First-principles data

Calculations on AuLu3O6 (space group P-1) with N12 yield a me* of 1.70 m_e.
With DFT (LDA), we obtain for Ga3O14Si2TaZn3 (space group P321) a me* of 0.34 m_e.
With r2SCAN+rVV10, we obtain for F6NiSn2 (space group P-3) a me* of 2.10 m_e.
With DFT-r2SCAN, we obtain for Br2ILi (space group P63/mmc) a me* of 0.37 m_e.